Simulation summary

K2NbCl6 in P4/mnc by r2SCAN+rVV10 -> F_vib including zero-point energy at 50 K 26 meV/atom, F_vib including zero-point energy at 100 K 20 meV/atom, F_vib including zero-point energy at 200 K -5 meV/atom, F_vib including zero-point energy at 298 K -40 meV/atom, F_vib including zero-point energy at 600 K -193 meV/atom, F_vib including zero-point energy at 1000 K -455 meV/atom
Ag3SbO4 in P4122, n-type carriers by r2SCAN + SOC (remark: The undoped crystal's own electrons and holes change the coefficient by 10 μV/K or more up to 10¹⁸ per cm³ at 300 K, up to 10¹⁹ at 600 K and up to 10¹⁹ at 900 K, and the second set's often at heavier doping and lower temperature too. Those values hang on the gap, and on giving electrons and holes the same relaxation time. r2SCAN usually makes a gap too narrow. HSE06 gives these bands a gap of 1.04 eV) -> Seebeck coefficient (1e+18 cm⁻³ doping, 900 K) -161 μV/K, Seebeck coefficient (1e+19 cm⁻³ doping, 900 K) -163 μV/K, Seebeck coefficient (1e+20 cm⁻³ doping, 900 K) -134 μV/K
lead hydroxyiodide in Pnma, free holes by HSE06 + SOC -> Seebeck coefficient (1e+18 cm⁻³ doping, 300 K) 605 μV/K, Seebeck coefficient (1e+19 cm⁻³ doping, 300 K) 408 μV/K, Seebeck coefficient (1e+20 cm⁻³ doping, 300 K) 223 μV/K, Seebeck coefficient (1e+21 cm⁻³ doping, 300 K) 93 μV/K
SnMgSr2O5 in Cmc21 by r2SCAN -> wavenumber of the most intense Raman band 586 cm-1, strongest Raman peak area as % of total spectral area 33, Raman efficiency of the strongest peak 110 ×10⁻⁹ per cm per sr, differential Raman cross section per unit volume summed over all lines 320 ×10⁻⁹ per cm per sr, mean ε∞ 3.62
RhAsSe in P213, temp. 300 K by r2SCAN -> κL 27 W/mK, lattice thermal conductivity without isotope scattering 29 W/mK, lattice thermal conductivity κL for 100 nm grains 14 W/mK, lattice thermal diffusivity (D_lat) 12 mm²/s, volumetric heat capacity at constant volume 2.15 MJ/(m³ K), anharmonic linewidth/frequency (heat-capacity-weighted, %) 0.16
D0c AlPt3 by r2SCAN -> pressure shift rate of the highest-frequency vibrational mode 1.8 cm-1/GPa, Grüneisen constant of the highest-frequency vibration 1.40, smallest Gruneisen parameter of phonon modes at 50 cm-1 and above -0.1, bulk modulus 239 GPa
TiHf7O16 in P1, temp. 300 K by r2SCAN -> median phonon mean free path for heat conduction 37 nm, median speed of heat-carrying phonons 2.9 km s⁻¹, median phonon scattering time for heat-carrying modes 10 ps
KAl2(PO4)2F·4H2O in Pba2 by r2SCAN and r2SCAN+rVV10 -> low-frequency dielectric constant 6
Sc5Si3 in P63/mcm, temp. 300 K by r2SCAN -> median phonon mean free path for heat conduction 46 nm, median speed of heat-carrying phonons 4.5 km s⁻¹, median phonon scattering time for heat-carrying modes 9.3 ps
Mn2Ga2Se5 in P-3m1 by r2SCAN+rVV10 (remark: may be too low, without LO-TO splitting) -> ω_max 318 cm-1
InBa2O3Cl in P4/nmm by r2SCAN -> rms vibrational amplitude of barium along a single axis at T = 0 K 0.038 angstrom, rms vibrational amplitude of indium along a single axis at T = 0 K 0.033 angstrom, rms vibrational amplitude of oxygen along a single axis at T = 0 K 0.067 angstrom, rms vibrational amplitude of chlorine along a single axis at T = 0 K 0.059 angstrom
ZnCdGe2P4 in I-4 by HSE06 + SOC -> intrinsic conductivity normalised by the relaxation time τ at 900 K 9.3e-05 ×10¹⁸ per Ω m s
Zn2CdMgS4 in I-42m by r2SCAN (remark: signs depend on the cell's orientation) -> r63 -1.84 pm/V, r41 -1.69 pm/V
ScPdLaSe3 in P21/m by HSE06 + SOC -> intrinsic carrier concentration at room temperature 2e+17 cm⁻³, intrinsic carrier concentration at 600 K 4.7e+18 cm⁻³, intrinsic carrier concentration at 900 K 1.8e+19 cm⁻³
BeAg2SiSe4 in I-4 by r2SCAN -> highest polar LO phonon frequency 489 cm-1
tin(IV) fluoride in I4/mmm, n-type carriers by r2SCAN + SOC -> Seebeck coefficient (1e+18 cm⁻³ doping, 900 K) -565 μV/K, Seebeck coefficient (1e+19 cm⁻³ doping, 900 K) -368 μV/K, Seebeck coefficient (1e+20 cm⁻³ doping, 900 K) -182 μV/K